[PBE] BST 50/50 (BaSrTi2O6) (P4/mmm, #123): volume = 13 Å³ per atom
[optB88-vdW] GaAl2BN4 (Pmm2, #25), at 2 GPa: me* = 0.35 m_e
[r²SCAN] ZnHgSSe (P3m1, #156), at 0.5 GPa: me* = 0.08 m_e
[PBEsol] thorium tritelluride (ThTe3), isolated sheet: E_vac − E_CBM = 5.0 eV
[PBEsol] rock-salt strontium monosulfide (Fm-3m, #225): total (electronic + ionic) dielectric constant = 11; vs experiment: static permittivity 9.4
[PBEsol] SnSSe, isolated sheet (remark: doubtful): ionization energy = 5.6 eV
[GFN1-xTB (tight binding)] germanium (Ge), isolated sheet: DOS near EF (about ±0.2 eV) = 0.112 states/eV per atom, mean 2D Young's modulus = 48.59 N/m
[PET-OMat-S (machine-learned potential)] TiAu2 (I4/mmm): heat of formation = -0.5 eV/atom
[PET-OMat-S (machine-learned potential)] ZrPtAs2Br2 (Pm, #6) (remark: doubtful: it includes the strain energy of another functional's geometry): heat of formation = -0.7 eV/atom
[PBEsol] Cr6PGe5 (R32): heat of formation = -0.1 eV/atom
[PBE+D3(BJ)] Tl2SbBi (P4/mmm), on the lattice of In2SbBi (remark: doubtful): mean Fermi speed = 5.605 10⁵ m/s
[LDA] Ru3PtRh2 (P3m1, #156): volume = 13 Å³ per atom
[r²SCAN] Al2Sc3N5 (C2/m, #12) (remark: doubtful: it includes the strain energy of another functional's geometry): heat of formation = -1.8 eV/atom
[r²SCAN] Be5Sc (P6/mmm): volume = 10 Å³ per atom
[PET-OMat-S (machine-learned potential)] Ga2AlSbAs2 (Imm2, #44): lowest q = 0 optical phonon frequency ν_opt (minus sign if imaginary) = 61.06 1/cm
[vdW-DF-cx] HfSnS4 (P-3m1): volume = 22 Å³ per atom
[LDA] beryllium dichloride (BeCl2) (Ibam, #72), lattice fixed to that of BeBr2: me* = 0.36 m_e
[PBEsol] MnCd3SeTe3 (Amm2), at 4 GPa: maximum local spin moment = 4.065 Bohr magnetons
[PBE] hexagonal zinc monoselenide, +1.5% (0001) biaxial strain: strain along the (0001) plane normal = -0.796 %
[PBEsol] Pb2MgS2Se (P-3m1, #164), +2% (0001) biaxial strain: volume = 24 Å³ per atom
[WC] SnSi4 (Cm, #8), +1% (010) biaxial strain: volume = 23 Å³ per atom
[PBEsol] FeCoB2 (P21/m, #11): volume = 8 Å³ per atom
[LAK] IrAl3 (R-3m), -1.6% uniaxial strain along [1-100]: DOS near EF (about ±0.2 eV) = 0.350 states/eV per atom
[rev-vdW-DF2] MoSeTe (P3m1, #156): theoretical direct band gap = 0.249 eV